Formula, System, Theory, Quadrupole coupling eQVzz/h of ⁶⁹Ga [MHz], Field-gradient asymmetry η, Net spin on the atom (in its Voronoi cell) [electrons], Net s spin on the atom (in its PAW sphere) [electrons], Net p spin on the atom (in its PAW sphere) [electrons], Net d spin on the atom (in its PAW sphere) [electrons]
wurtzite GaN, "vacancy on the Ga sublattice neighboring Fe replacing Ga, charge -3, spin 5/2, about C1 symmetry, nucleus: Ga with 4 N at 1.93 to 1.96 Å, 3.18 Å from the atom with the most spin", HSE06, -8.04, 0.60, 0.008, 0.002, 0.004, 0.003